DFT results

T2-Nb<sub>5</sub>SiB<sub>2</sub> | r2SCAN meta-GGA | formation energy per atom -0.7 eV atom⁻¹
SnFe<sub>2</sub>U<sub>2</sub> in #127 | r2SCAN meta-GGA | formation energy per atom 0.0 eV atom⁻¹